r2SCAN predicts that N1 Ti4 Zn2 (Fd-3m, #227) has a Re ε<sub>r</sub> at 633 nm wavelength of 4.9 and an Im(ε) at 633 nm of 20. r2SCAN gives ZrAsH (P-6m2) a Re ε<sub>r</sub> at 633 nm wavelength of 24 and an Im(ε) at 633 nm of 13. r2SCAN predicts that CaAg2In (P63/mmc) has a Re ε<sub>r</sub> at 633 nm wavelength of -8.7 and an Im(ε) at 633 nm of 5.6. r2SCAN gives Ba1 Ca1 Pd1 Si3 (Fmmm, #69) a Re ε<sub>r</sub> at 633 nm wavelength of 2.4 and an Im(ε) at 633 nm of 9.1. r2SCAN predicts that Ir5 Ti4 W1 (P4/mmm, #123) has a Re ε<sub>r</sub> at 633 nm wavelength of 20 and an Im(ε) at 633 nm of 29. r2SCAN predicts that Al6 Cu1 La2 Si4 (R-3m, #166) has a Re ε<sub>r</sub> at 633 nm wavelength of 8.2 and an Im(ε) at 633 nm of 19. r2SCAN gives In4 Mg5 Pd4 (I4/m, #87) a Re ε<sub>r</sub> at 633 nm wavelength of -13 and an Im(ε) at 633 nm of 14. r2SCAN predicts that Ga1 Zr3 (I4/mmm, #139) has a Re ε<sub>r</sub> at 633 nm wavelength of 0.68 and an Im(ε) at 633 nm of 22.